Computed values

amorphous ternary oxide containing indium and gallium in a mole ratio of 2 to 1, In atom (bonded to 5 O at 2.05 to 2.41 Å), melt-quench model no. 3, without defects; LAK on r²SCAN geometries (remark: such values missed their lab check, which had only other elements; a learned potential made the glass); quadrupole coupling constant C_Q of ¹¹⁵In: -336 MHz
In-Ga-Zn oxide (amorphous, 2:1:3 metal atomic ratio), In atom (bonded to 6 O; 3.94 Å from the defect) at an O vacancy holding one H (charge -1; as H on metal; the missing O was bonded to 1 Ga and 3 Zn; nearest metals Ga at 1.8 Å, Zn at 1.9 Å, Zn at 2.5 Å, Zn at 2.9 Å and Zn at 3.3 Å); LAK on r²SCAN geometries (remark: such values missed their lab check, which had only other elements; a learned potential made the glass; it may ionize in a larger cell; metals trap two of the electrons, and in HSE06 such forms are almost never as stable as charge +1); quadrupole coupling constant C_Q of ¹¹⁵In: -350 MHz
amorphous ternary oxide containing indium and gallium in a mole ratio of 3 to 1, In atom (bonded to 7 O at 2.15 to 2.46 Å), melt-quench model no. 7, without defects; r²SCAN with semicore states (remark: such values missed their lab check, which had only other elements; a learned potential made the glass); quadrupole coupling constant C_Q of ¹¹⁵In: 152 MHz
In-Ga-Zn oxide (amorphous, 3:2:1 metal atomic ratio), In atom (with a share of the trapped electrons; neighbours O at 2.15, 2.25 and 2.32 Å; nearest metal Ga at 2.67 Å; 3.34 Å from the defect) at interstitial H (charge -1; as a hydroxyl; nearest metals Ga at 2.4 Å, Ga at 2.5 Å, In at 2.6 Å, In at 2.9 Å and Ga at 3.3 Å); LAK on r²SCAN geometries (remark: such values missed their lab check, which had only other elements; a learned potential made the glass; metals trap two of the electrons, and in HSE06 such forms are almost never as stable as charge +1); quadrupole coupling constant C_Q of ¹¹⁵In: -437 MHz; electric field gradient asymmetry parameter: 0.45
In-Ga-Zn oxide (amorphous, 1:3:6 metal atomic ratio), In atom (bonded to 5 O and 1 H; to 6 O without the defect; 1.94 Å from the defect) at an O vacancy holding one H (charge -1; as H on metal; the missing O was bonded to 1 In, 1 Ga and 2 Zn; nearest metals Zn at 1.6 Å, Zn at 1.8 Å, Ga at 2.2 Å, In at 2.3 Å and Zn at 2.6 Å); r²SCAN (remark: such values missed their lab check, which had only other elements; a learned potential made the glass; it may ionize in a larger cell; metals trap two of the electrons, and in HSE06 such forms are almost never as stable as charge +1); quadrupole coupling constant C_Q of ¹¹⁵In: 275 MHz; electric field gradient asymmetry parameter: 0.54
amorphous form of In2O3, In atom (neighbours O at 2.13, 2.18, 2.22, 2.40 and 2.44 Å; H at 1.81 Å; nearest metal In at 3.05 Å; 1.81 Å from the defect) at interstitial H (charge -1; as H on metal; nearest metals In at 1.8 Å, In at 2.0 Å, In at 2.9 Å, In at 3.1 Å and In at 3.1 Å); r²SCAN (remark: such values missed their lab check, which had only other elements; a learned potential made the glass; usually not the lowest form at this charge; includes a lasting rearrangement of the glass); quadrupole coupling constant C_Q of ¹¹⁵In: -324 MHz; electric field gradient asymmetry parameter: 0.85
amorphous In-Ga-Zn oxide (In:Ga:Zn = 1:4:1), In atom (bonded to 6 O; 3.39 Å from the defect) at interstitial H (charge +1; as a hydroxyl; nearest metals Ga at 2.3 Å, Zn at 2.3 Å, Ga at 2.4 Å, Ga at 2.5 Å and In at 2.8 Å); LAK on r²SCAN geometries (remark: such values missed their lab check, which had only other elements; a learned potential made the glass); quadrupole coupling constant C_Q of ¹¹⁵In: 127 MHz
amorphous ternary oxide containing indium and zinc in a mole ratio of 5 to 1, In atom (bonded to 6 O; to 7 O without the defect; 2.91 Å from the defect) at interstitial H (charge +1; as a hydroxyl; nearest metals Zn at 2.5 Å, In at 2.6 Å, In at 2.7 Å, In at 2.9 Å and In at 3.1 Å); r²SCAN (remark: such values missed their lab check, which had only other elements; a learned potential made the glass; the sign means little, as η is near 1); quadrupole coupling constant C_Q of ¹¹⁵In: -244 MHz; electric field gradient asymmetry parameter: 0.96